interstitial C near the interface of SiO2 on 4H-SiC(11-20) (0.7 Å into the amorphous SiO2 from interface 2, bonded to 1 C + 1 O at charge +2, bonded to 1 O + 2 Si at charge -2) was studied in r²SCAN (remark: one site in one model; one charge is only metastable; includes a wider rearrangement of the stack; the same calculation in HSE06 missed its lab check), where its position of the 0/-1 charge transition level relative to the valence-band maximum of 4H-SiC equals 2.62 eV.

C occupying one Si site near the interface between (0001)-oriented 4H-SiC and its Al2O3 overlayer (1.0 Å into 4H-SiC from interface 1, the Si face (0001) against Al2O3, site bonded to 3 C + 1 O) was studied in r²SCAN (remark: one site in one model; includes a wider rearrangement of the stack; not converged with the cell's size; an unsure charge correction; the same calculation in HSE06 missed its lab check), where its position of the 0/-2 charge transition level relative to the valence-band maximum of 4H-SiC equals 2.11 eV.